compound, symmetry, system, theory, remark, result
Mo2Si, I4/mmm, -, HSE, doubtful: it includes the strain energy of another functional's geometry, formation energy -0.17 eV atom⁻¹
ZnAuPd, "I4mm, no. 107", +0.75% biaxial strain in the (001) plane, GGA-PBEsol, -, DOS within ~0.2 eV of EF 0.304 states/eV per atom; Fermi velocity averaged over the Fermi surface 8.642 10⁵ m/s; ΔE vs. the undeformed cell 0.566 meV per atom; mean in-plane stress (negative in compression) 0.519 GPa
ZrSn3S7Se, P3m1, +3.38% shear strain between [11-20] and [1-100], PET-MAD-S 1.6+D3(BJ) (machine-learned potential), -, lowest zone-center optical phonon frequency (negative if imaginary) 19.16 cm^-1
Ti2TaNbC4, P4mm, -, PET-MAD-S 1.6 (machine-learned potential), -, shear modulus (VRH average) 176.7 GPa; modulus of elasticity (Hill average) 427.8 GPa; C11 473.5 GPa; C12 185.1 GPa; C13 84.20 GPa; C33 566.0 GPa
Sn2TiS2Se4, "C2/m, no. 12", -, rVV10, -, DOS within ~0.4 eV of EF 0.316 states/eV per atom; shear modulus (VRH average) 16.46 GPa; modulus of elasticity (Hill average) 42.78 GPa; νH 0.299
Rb2TeBr5Cl, I4, -, HSE, -, theoretical bandgap 2.68 eV
Ca3AsBr3, "Pm-3m, no. 221", -, optB88-vdW, -, atomic volume 29.3 Å3/atom
Ga3InAs3N, "Pm, no. 6", "+3.6% uniaxial strain along [001], other dimensions held", r2SCAN+D3(BJ)-ATM, -, ΔE vs. the undeformed cell 12.19 meV per atom; longitudinal stress in uniaxial tension (+) or compression (−) 5.149 GPa